We ran r2SCAN on SeSiY2 (No. 166) and found that its density of states within about 0.2 eV of the Fermi level is 0.172 states/eV per atom, its mean Fermi velocity is 5.026 10⁵ m/s, its Drude plasma energy (mean over directions) is 2.147 eV, its Drude plasma energy (in the basal plane) is 2.254 eV, its Drude plasma energy (along c) is 1.913 eV and its resistivity times mean free path, ρλ (mean over directions) is 60.39 10⁻¹⁶ Ω m².
We ran PBEsol on Mg5OSe4 (No. 119) and found that its energy of formation is -1.43 eV per atom.